Computed values

With r2SCAN+U, we obtain for triclinic ZrFeF$_{6}$ (P-1) (at a temperature of 300 K) an isochoric heat capacity of 2.29 MJ/(m³ K).